Simulation summary

P63mc ZnO containing 2.6×10²¹ cm⁻³ of I_O substitutional defects (6.25% of O sites), neutral dopants in a periodic supercell, undoped r2SCAN lattice parameters, without SOC / TASK on r²SCAN geometries (remark: not checked against measurements) / rms electron–impurity matrix element times supercell volume at momentum transfer 0.60 Å⁻¹, 1.05 eV from the band edge: 140 eV Å³
P63mc ZnO containing 2.6×10²¹ cm⁻³ of Se_O substitutional defects (6.25% of O sites), neutral dopants in a periodic supercell, undoped r2SCAN lattice parameters, without SOC / LAK on r²SCAN geometries (remark: not checked against measurements) / rms electron–impurity matrix element times supercell volume at momentum transfer 0.60 Å⁻¹, 1.05 eV from the band edge: 50 eV Å³
InGaZnO4 (R3m) with Al on 4% of the Ga sites (4.9×10²⁰ cm⁻³), crystal with Ga and Zn in separate layers, periodic array of neutral dopants, at the undoped r2SCAN lattice, no spin-orbit coupling / TASK on r²SCAN geometries (remark: not checked against measurements) / rms electron–impurity matrix element times supercell volume at momentum transfer 0.50 Å⁻¹, 0.80 eV from the band edge: 39 eV Å³
rhombohedral InGaZnO4 (R3m) with Tl substituting for 11.1% of the Ga (1.4×10²¹ dopants per cm³), Ga/Zn layer-ordered crystal, periodic neutral dopants, pristine r2SCAN cell, no SOC / r²SCAN (remark: not checked against measurements) / rms electron–impurity matrix element times supercell volume at momentum transfer 0.73 Å⁻¹, 1.51 eV from the band edge: 170 eV Å³
As-doped 4H-SiC (P6₃mc, 1.3×10²¹ cm⁻³, 2.78% of Si sites substituted), charge-neutral periodic doping, quasicubic site bonded to 4 carbon atoms, cell fixed to the undoped r2SCAN lattice, dopant site symmetry 3m, no spin-orbit interaction / HSE06 on r²SCAN geometries (remark: not checked against measurements; another form is close in energy, and other methods may prefer it) / rms electron–impurity matrix element times supercell volume at momentum transfer 0.79 Å⁻¹, 0.40 eV from the band edge: 21 eV Å³
rhombohedral InGaZnO4 (R3m) with Ge substituting for 25% of the In (3.1×10²¹ dopants per cm³), Ga/Zn layer-ordered crystal, periodic neutral dopants, pristine r2SCAN cell, no SOC / LAK on r²SCAN geometries (remark: not checked against measurements) / rms electron–impurity matrix element times supercell volume at momentum transfer 1.12 Å⁻¹, 2.69 eV from the band edge: 16 eV Å³
hexagonal SiC (4H, P6₃mc) containing 7.6×10²⁰ Sn atoms/cm³ in place of 1.56% of the C atoms, periodic neutral impurity centers of 3m symmetry, hexagonal site with a first shell of 4 Si, pristine r2SCAN lattice vectors, non-SOC calculation / HSE06 on r²SCAN geometries (remark: not checked against measurements; another form is close in energy, and other methods may prefer it) / rms electron–impurity matrix element times supercell volume at momentum transfer 1.18 Å⁻¹, 0.00 eV from the band edge: 90 eV Å³
P63mc ZnO containing 1.2×10²¹ cm⁻³ of Sc_Zn substitutional defects (2.78% of Zn sites), neutral dopants in a periodic supercell, undoped r2SCAN lattice parameters, without SOC / LAK on r²SCAN geometries (remark: not checked against measurements) / rms electron–impurity matrix element times supercell volume at momentum transfer 0.60 Å⁻¹, 1.05 eV from the band edge: 19 eV Å³
InGaZnO4 (R3m) doped with zirconium to 4.9×10²⁰ atoms/cm³ (4% of the gallium sites), Ga/Zn layer-ordered crystal, periodic neutral dopants, pristine r2SCAN cell, no SOC / TASK on r²SCAN geometries (remark: not checked against measurements) / rms electron–impurity matrix element times supercell volume at momentum transfer 0.50 Å⁻¹, 0.80 eV from the band edge: 20 eV Å³
rhombohedral InGaZnO4 (R3m) with Hf substituting for 25% of the Zn (3.1×10²¹ dopants per cm³), Ga/Zn layer-ordered crystal, periodic neutral dopants, pristine r2SCAN cell, no SOC / HSE06 on r²SCAN geometries (remark: not checked against measurements) / rms electron–impurity matrix element times supercell volume at momentum transfer 1.12 Å⁻¹, 2.69 eV from the band edge: 31 eV Å³
Ge (Fd-3m) with Si on 0.463% of the Ge sites (2.0×10²⁰ cm⁻³), periodic array of neutral dopants, at the undoped r2SCAN lattice, no spin-orbit coupling, conduction band edge taken at L / r²SCAN (remark: not checked against measurements) / rms electron–impurity matrix element times supercell volume at momentum transfer 1.11 Å⁻¹, 0.03 eV from the band edge: 19 eV Å³
GaAs (F-43m) with N on 3.12% of the As sites (6.9×10²⁰ cm⁻³), periodic array of neutral dopants, at the undoped r2SCAN lattice, no spin-orbit coupling / r²SCAN (remark: not checked against measurements) / rms electron–impurity matrix element times supercell volume at momentum transfer 0.96 Å⁻¹, 0.42 eV from the band edge: 280 eV Å³
3C-SiC (F-43m) with Te on 3.7% of the C sites (1.8×10²¹ cm⁻³), periodic array of neutral dopants, at the undoped r2SCAN lattice, no spin-orbit coupling / TASK on r²SCAN geometries (remark: not checked against measurements; its carriers just fill a band of the ordered array, and might be free in a random alloy) / rms electron–impurity matrix element times supercell volume at momentum transfer 0.96 Å⁻¹, 0.89 eV from the band edge: 160 eV Å³
hexagonal SiC (4H, P6₃mc) containing 3.8×10²⁰ Sn atoms/cm³ in place of 0.781% of the C atoms, periodic neutral impurity centers of 3m symmetry, hexagonal site with a first shell of 4 Si, pristine r2SCAN lattice vectors, non-SOC calculation / LAK on r²SCAN geometries (remark: not checked against measurements; another form is close in energy, and other methods may prefer it) / rms electron–impurity matrix element times supercell volume at momentum transfer 1.18 Å⁻¹, 0.00 eV from the band edge: 140 eV Å³
GaAs (F-43m) at a substitutional Ge doping level of 6.9×10²⁰ cm⁻³ (Ga-site dopant fraction x = 3.12%), neutral dopants in a periodic supercell, undoped r2SCAN lattice parameters, without SOC / r²SCAN (remark: not checked against measurements) / rms electron–impurity matrix element times supercell volume at momentum transfer 0.96 Å⁻¹, 0.42 eV from the band edge: 120 eV Å³
Si (Fd-3m) with Ge on 1.85% of the Si sites (9.2×10²⁰ cm⁻³), periodic array of neutral dopants, at the undoped r2SCAN lattice, no spin-orbit coupling / TASK on r²SCAN geometries (remark: not checked against measurements) / rms electron–impurity matrix element times supercell volume at momentum transfer 1.09 Å⁻¹, 0.14 eV from the band edge: 12 eV Å³
β-Ga2O3 (space group C2/m) doped with 1.6×10²¹ cm⁻³ Mo (4.17% substitution on the Ga sublattice), ordered neutral dopants, site CN = 6 (O neighbors), undoped-host lattice (r2SCAN), w/o SOC / TASK on r²SCAN geometries (remark: not checked against measurements) / rms electron–impurity matrix element times supercell volume at momentum transfer 0.67 Å⁻¹, 1.21 eV from the band edge: 50 eV Å³
β-Ga2O3 (space group C2/m) doped with 1.6×10²¹ cm⁻³ Nb (4.17% substitution on the Ga sublattice), ordered array of neutral impurities, 6 nearest-neighbor O, pure host's r2SCAN lattice, local symmetry C_s, spin-orbit coupling neglected / LAK on r²SCAN geometries (remark: not checked against measurements; dopant states pin the Fermi level, so the carrier count is an estimate) / rms electron–impurity matrix element times supercell volume at momentum transfer 0.67 Å⁻¹, 1.21 eV from the band edge: 37 eV Å³
monoclinic Ga2O3 (β phase, C2/m) with a substitutional H density of 6.3×10²⁰/cm³ (1.11% of the O lattice sites), neutral impurity under periodic boundary conditions, site surrounded by 3 Ga (1 being tetrahedral), site-symmetry group m (C_s), cell held at the undoped r2SCAN lattice, without spin-orbit coupling / TASK on r²SCAN geometries (remark: not checked against measurements; another form is close in energy, and other methods may prefer it) / rms electron–impurity matrix element times supercell volume at momentum transfer 0.56 Å⁻¹, 0.92 eV from the band edge: 170 eV Å³
SiGe (F-43m) at a substitutional Bi doping level of 7.3×10²⁰ cm⁻³ (Si-site dopant fraction x = 3.12%), atomically ordered alloy, neutral dopants on a regular lattice, r2SCAN cell of the dopant-free crystal, SOC off / TASK on r²SCAN geometries (remark: not checked against measurements) / rms electron–impurity matrix element times supercell volume at momentum transfer 0.57 Å⁻¹, 0.04 eV from the band edge: 68 eV Å³
In-site-doped In2O3 (Ia-3) with [Ti]/([Ti] + [In]) = 3.12% (9.5×10²⁰ cm⁻³), ordered array of neutral impurities, 6 nearest-neighbor O, pure host's r2SCAN lattice, local symmetry 2, spin-orbit coupling neglected / TASK on r²SCAN geometries (remark: not checked against measurements; another form is close in energy, and other methods may prefer it) / rms electron–impurity matrix element times supercell volume at momentum transfer 0.62 Å⁻¹, 1.21 eV from the band edge: 45 eV Å³
Si3Ge:Sb (P-4m2, [Sb] = 7.5×10²⁰ cm⁻³, 2.08% of Si sites), ordered alloy, periodic array of neutral dopants, site beside 2 Si and 2 Ge, at the undoped r2SCAN lattice, site symmetry mm2, no spin-orbit coupling / HSE06 on r²SCAN geometries (remark: not checked against measurements; another form is close in energy, and other methods may prefer it) / rms electron–impurity matrix element times supercell volume at momentum transfer 0.57 Å⁻¹, 0.21 eV from the band edge: 5 eV Å³
SnO2 (tetragonal, P42/mnm) with 2.08% F occupancy of the O site (1.1×10²¹ cm⁻³), neutral dopants in a periodic supercell, undoped r2SCAN lattice parameters, without SOC / TASK on r²SCAN geometries (remark: not checked against measurements) / rms electron–impurity matrix element times supercell volume at momentum transfer 0.65 Å⁻¹, 1.50 eV from the band edge: 37 eV Å³
β-Ga2O3 (space group C2/m) doped with 1.6×10²¹ cm⁻³ Hf (4.17% substitution on the Ga sublattice), ordered array of neutral impurities, 6 nearest-neighbor O, pure host's r2SCAN lattice, local symmetry C_s, spin-orbit coupling neglected / LAK on r²SCAN geometries (remark: not checked against measurements) / rms electron–impurity matrix element times supercell volume at momentum transfer 0.67 Å⁻¹, 1.21 eV from the band edge: 5 eV Å³
rhombohedral InGaZnO4 (R3m) with Sc substituting for 25% of the Ga (3.1×10²¹ dopants per cm³), Ga/Zn layer-ordered crystal, periodic neutral dopants, pristine r2SCAN cell, no SOC / LAK on r²SCAN geometries (remark: not checked against measurements) / rms electron–impurity matrix element times supercell volume at momentum transfer 1.12 Å⁻¹, 2.69 eV from the band edge: 55 eV Å³
SnO2 (tetragonal, P42/mnm) with 3.12% Cl occupancy of the O site (1.7×10²¹ cm⁻³), ordered uncharged dopants of point symmetry mm2, r2SCAN-optimized lattice of the undoped material, spin-orbit effects ignored / LAK on r²SCAN geometries (remark: not checked against measurements; another form is close in energy, and other methods may prefer it) / rms electron–impurity matrix element times supercell volume at momentum transfer 0.82 Å⁻¹, 1.90 eV from the band edge: 26 eV Å³
P63mc ZnO containing 1.2×10²¹ cm⁻³ of Y_Zn substitutional defects (2.78% of Zn sites), neutral dopants in a periodic supercell, undoped r2SCAN lattice parameters, without SOC / r²SCAN (remark: not checked against measurements) / rms electron–impurity matrix element times supercell volume at momentum transfer 0.60 Å⁻¹, 1.05 eV from the band edge: 29 eV Å³
Ge (Fd-3m) with Sb on 0.781% of the Ge sites (3.4×10²⁰ cm⁻³), periodic array of neutral dopants, at the undoped r2SCAN lattice, no spin-orbit coupling, conduction band edge taken at L / r²SCAN (remark: not checked against measurements) / rms electron–impurity matrix element times supercell volume at momentum transfer 0.96 Å⁻¹, 0.02 eV from the band edge: 3 eV Å³
crystalline silicon (Fd-3m) doped to 1.5×10²¹ cm⁻³ with substitutional lead (3.12 atomic percent), neutral dopants in a periodic supercell, undoped r2SCAN lattice parameters, without SOC / r²SCAN (remark: not checked against measurements) / rms electron–impurity matrix element times supercell volume at momentum transfer 1.15 Å⁻¹, 0.13 eV from the band edge: 31 eV Å³
SnO2 (space group P42/mnm) with 3.12% of the Sn atoms replaced by Nb (8.6×10²⁰ cm⁻³), neutral dopants in a periodic supercell, undoped r2SCAN lattice parameters, without SOC / TASK on r²SCAN geometries (remark: not checked against measurements; dopant states pin the Fermi level, so the carrier count is an estimate) / rms electron–impurity matrix element times supercell volume at momentum transfer 0.66 Å⁻¹, 1.28 eV from the band edge: 86 eV Å³
In-site-doped In2O3 (Ia-3) with [Sb]/([Sb] + [In]) = 3.12% (9.5×10²⁰ cm⁻³), ordered array of neutral impurities, 6 nearest-neighbor O, pure host's r2SCAN lattice, local symmetry -3, spin-orbit coupling neglected / r²SCAN (remark: not checked against measurements; another form is close in energy, and other methods may prefer it) / rms electron–impurity matrix element times supercell volume at momentum transfer 0.62 Å⁻¹, 1.21 eV from the band edge: 150 eV Å³
P63mc ZnO containing 2.6×10²¹ cm⁻³ of Lu_Zn substitutional defects (6.25% of Zn sites), neutral dopants in a periodic supercell, undoped r2SCAN lattice parameters, without SOC / TASK on r²SCAN geometries (remark: not checked against measurements) / rms electron–impurity matrix element times supercell volume at momentum transfer 0.60 Å⁻¹, 1.05 eV from the band edge: 28 eV Å³